CCSD(T)//ωB97X-D3(BJ) gives the gas-phase dissociative ionization e⁻ + (CH2SiCl2)2 → C2H4Cl3Si2⁺ (SMILES Cl[Si]1C[Si](Cl)(Cl)C1) (rearranged) + Cl + 2 e⁻ (parent molecule: 1,1,3,3-tetrachloro-1,3-disilacyclobutane) (remark: not checked against measurements) a reaction threshold energy from thermochemistry at 0 K of 11.95 eV.

r2SCAN-D4//ωB97X-D3(BJ) gives the gas-phase dissociative ionization e⁻ + Hf(OMe)4(NHMe2) → Hf(OMe)3(NHMe2) + OCH3⁺ (rearranged) + 2 e⁻ (remark: not checked against measurements) a reaction threshold energy from thermochemistry at 0 K of 12.34 eV.

PBE0-D3(BJ)//ωB97X-D3(BJ) predicts that the gas-phase ion-pair formation e⁻ + GeH2(iBu) → GeH(iBu)⁺ + H⁻ + e⁻ (remark: not checked against measurements) has a reaction threshold energy from thermochemistry at 0 K of 9.53 eV.

B2GP-PLYP-D3(BJ)//ωB97X-D3(BJ) predicts that the gas-phase ion-pair formation e⁻ + NbOCl3 → NbOCl2⁺ + Cl⁻ + e⁻ (remark: not checked against measurements) has a reaction threshold energy from thermochemistry at 0 K of 9.58 eV.